crystal	symmetry	case	theory	result
HgPb3SeTe3 (010) surface	Amm2	thickness t = 18.2 Å	PBEsol	E_vac − E_VBM 4.61 eV
ordered Si2.5Ge0.5N4	Pm	neutral N vacancy (site 8 of 8), calculated in a cell of 28 atoms	PBE	calculated widest band gap in the vicinity of the Fermi level 1.511 eV; calculated highest occupied to lowest unoccupied eigenvalue gap 0.000 eV